1. cobalt nickel silicide (CoNiSi2) (Pmc21), -0.5% (001) biaxial strain: PET-OMat-S (machine-learned potential) energy relative to the unstrained cell 0.493 meV/atom, mean in-plane stress, positive in tension -1.346 GPa
2. carbon bisulfide (Cmce): DFT-LDA (remark: doubtful: it relaxed to a cell whose proportions differ from the given one's by over 8%) mean electron effective mass 0.59 electron masses
3. ordered InP0.4As0.6 (I-4m2), +0.8% (110) biaxial strain: r2SCAN meta-GGA volume 27.6 Å³ per atom
4. Ti5W4Al intermetallic (P4/mmm): PET-OMAD-S (machine-learned potential) volume 15.6 Å³ per atom
5. titanium tantalum germanide (TiTa2Ge2) (P4/mbm): PET-OMAD-S (machine-learned potential) (remark: without LO-TO splitting) highest zone-center phonon frequency 320 cm⁻¹
6. hafnium(IV) telluride (P63mc), +0.8% (0001) biaxial strain: r2SCAN+D3(BJ) strain normal to the (0001) plane -0.429 %
7. ordered Rb2Al2.5In0.5 (Imm2): HSE06 hybrid DFT calculated smallest direct gap 0.643 eV
8. Ba4Cu2Au intermetallic (P1), P1 ordering: BEEF-vdW (remark: doubtful: it includes the strain energy of another functional's geometry) energy relative to the C2/m order -3.646 meV/atom
9. Nb8CuNi3Ag12 intermetallic (R-3m): PET-OMat-S (machine-learned potential) formation energy 0.44 eV per atom
10. Bi6Se4S2Te3 (Cm): rev-vdW-DF2 formation energy -0.31 eV per atom
11. As2S3 (P21/m), on the lattice of Sb2S3: r2SCANh reflectance at 589 nm 54.95 %, refractive index at 589 nm 4.799, extinction coefficient at 589 nm 2.997, refractive index at 193 nm 1.381, extinction coefficient at 193 nm 1.885 [lab value: unstrained As2S3 (amorphous): refractive index 2.4 (infrared)]
12. YGaSe3 (Pnma): HSE06 hybrid DFT calculated smallest direct gap 1.411 eV